Computed values

| Formula | Space group | Functional | Rb 4p orbital occupancy per atom | Centre of gravity of the occupied Rb 4p states with respect to the top of the valence band [eV] | Co 3d orbital occupancy per atom | Centre of gravity of the occupied Co 3d states with respect to the top of the valence band [eV] | Cl 3p orbital occupancy per atom | Centre of gravity of the occupied Cl 3p states with respect to the top of the valence band [eV] |
|---|---|---|---|---|---|---|---|---|
| RbLiCoCl4 | P21/m | r2SCAN+U+rVV10 | 6.0 | -9.11 | 7.2 | -2.87 | 5.7 | -1.80 |